Calculated properties

thermal CoCp2/O$_3$ ALD of Co on Co(0001), doses: 10 Pa for 2 s then 100 Pa for 10 s, with 5 s purges by a mean-field microkinetic model on rev-vdW-DF2 (worse than guessing on published processes) (remark: this model missed its lab check; the growth of metal is probably false, as such processes give oxides; may miss an oxide, with no Hubbard U; the model has no sink for the precursor's carbon, so any that stays limits growth; self-limited growth) -> net Co gain per ALD cycle at a substrate temperature of 300 °C 1.9 atoms/nm², net Co gain per ALD cycle at a substrate temperature of 400 °C 2.1 atoms/nm²
Co(iPr-amd)2/Si$_3$H$_8$ thermal ALD of CoSi$_2$ on Co/Si-terminated CoSi$_2$(110), doses: 10 Pa for 2 s then 100 Pa for 10 s, with 5 s purges, iPr-amd: N,N'-diisopropylacetamidinate by a mean-field microkinetic model on optB88-vdW//rev-vdW-DF2 (worse than guessing on published processes) (remark: this model missed its lab check; the precursor already loosens a ligand as it lands; the model has no sink for the precursor's carbon, so any that stays limits growth; no growth of CoSi2, with solid Si3N4 favoured; that may be false, as this functional puts deposition too far uphill) -> net Co gain per ALD cycle at a substrate temperature of 300 °C 0.00 atoms/nm², net Si gain per ALD cycle at a substrate temperature of 300 °C 0.00 atoms/nm²